Compound, Space group, System, Functional, Remark, Result
Si₂H₆* → SiH₃SiH₂* + H* on Ru/Si-terminated RuSi(110) (CsCl-type) with 14.4 Si per nm² already adsorbed, -, slab area 0.97 × 10⁻¹⁴ cm² per cell, r²SCAN+rVV10//rev-vdW-DF2, the same calculation in rev-vdW-DF2 missed its lab check on clean surfaces' barriers, "ETS − EIS, with the adsorbed reactant as initial state 0.67 eV; apparent activation barrier, referenced to the gas-phase reactant 0.32 eV"
"hydroxylated α-cristobalite SiO₂(101) (single silanols, 4.9 OH/nm²)", -, "band of the bend of CH bonded to two C and Ru (mixed with the C-C stretch of CH bonded to two C and Ru; the highest in wavenumber of 5 such; 2 modes per cell) at the reacting site before the step O-Ru(C5H5)* + HCOOH → O-Ru(O2CH)* + CpH (earlier: RuCp2 binds at O-H and loses Cp as CpH), computational cell 1.6 nm² in area", r²SCAN+rVV10, such values missed their lab check in r2SCAN+rVV10, mean harmonic wavenumber weighted by IR intensity 1414 cm-1; harmonic vibrational frequency upon H-to-D isotopic substitution 1293 cm-1
In-Zn-O in the amorphous phase (In:Zn at. ratio 1:5), -, "O atom (bonded to 1 In and 3 Zn; 2.53 Å from the defect) at an O vacancy holding two H (charge 0; as two H on metals; the missing O was bonded to 2 In and 2 Zn; nearest metals Zn at 2.1 Å, Zn at 2.1 Å, In at 2.2 Å, In at 2.8 Å and Zn at 3.2 Å)", r2SCAN, not checked against measurements; a learned potential made the glass; with the core hole its sign may differ, initial-state O 1s binding energy relative to the average for oxygen in the defect-free film -0.34 eV; initial-state O 1s core-level shift (CLS) from the same atom's binding energy in the pristine structure -0.27 eV
rutile TiO2, P42/mnm, "Mo on Ti's site, net spin 2 μB at charge 0 and 3 μB at charge -1, in a metastable form at charge 0", r2SCAN, "the carrier changes its orbital on the way; depends on the cell's size; the host also self-traps holes; such barriers missed their lab check, and real ones can be far lower", Marcus activation energy for hole capture by the defect in charge state -1 1.19 eV